## NiZnGe2O6 [C2/c]
PBE+U results
a: 9.829 angstrom
cell parameter along the b axis: 9.117 angstrom
unit cell dimension c: 5.250 angstrom
cell angle beta (conventional cell): 103.1 degrees

## cubic iridium monosilicide [#216]
DFT-PBEsol results
ρ_calc: 9.810 g cm⁻³
mean nearest-neighbour distance: 2.296 angstrom
a: 5.303 angstrom
shortest interatomic distance involving Ir: 2.296 angstrom
measured: IrSi (Pnma): density = 13.065 g/cm³ (X-ray)

## orthorhombic Nb₂Mo₃Co₃ [#38]
PET-OMat-S (machine-learned potential) results
lowest zone-center optical phonon frequency (negative if imaginary): -65.55 1/cm

## monoclinic Ti₃Co₂Al₂ [#12], -0.75% biaxial strain in the (001) plane
DFT-PBEsol results
maximum first-shell Al–neighbour separation r_max: 3.154 angstrom
lattice strain perpendicular to the (001) planes: 0.929 %

## gallium selenide, ultrathin sheet, +1.5% uniaxial strain along a shortest lattice vector, other dimensions held
DFT-r2SCAN results
remark: without LO-TO splitting
highest phonon wavenumber at q = 0 (without LO–TO splitting): 306 1/cm

## tetragonal PbBiSbTe₄ [#119]
DFT-PBEsol results
E_f: -0.09 eV atom⁻¹

## trigonal ordered CdS₀.₅Se₀.₅ [#156], P3m1 order with 17% unlike pairs
HSE06@PBE results
calculated electronic band gap: 1.51 eV

## hexagonal RuAl₅Cu [#187]
SevenNet-0 (machine-learned potential) results
mean atomic volume: 15.1 Å³/atom

## orthorhombic GeSi₂O₆ [#21]
DFT-PBEsol results
remark: doubtful
direction-averaged hole mass m_h (harmonic mean): 3.106 m_0

## rhombohedral Al₄C₂Ge [#160]
DFT (LDA) results
mean atomic volume: 14.0 Å³/atom

## Zr10AlSi6Sn [P-31m]
vdW-DF-cx results
density of states N(E) averaged over approximately E_F ± 0.4 eV: 0.608 states/eV per atom

## orthorhombic FeCoB [#38]
PET-OMat-S (machine-learned potential) results
mean atomic volume: 8.9 Å³/atom

## monoclinic VNb₂TaO₈ [#10], -2% uniaxial strain along [100]
BLYP results
remark: doubtful
magnetic moment per atom: 0.20 μB per atom

## tetragonal tin(IV) fluoride [#139], -0.8% biaxial strain in the (001) plane
r2SCAN+D3(BJ) results
calculated minimum direct band gap: 4.295 eV

## tetragonal KFe₂As₂ [#139], -0.5% uniaxial strain along [100]
DFT-r2SCAN results
density of states N(E) averaged over approximately E_F ± 0.2 eV: 0.586 states/eV per atom
spin polarization near the Fermi level: -22.07 %
largest single-site spin moment (m_max): 1.402 μ_B

## hexagonal BiTeF [#186]
DFT (LDA) results
electron effective mass: 0.25 m_0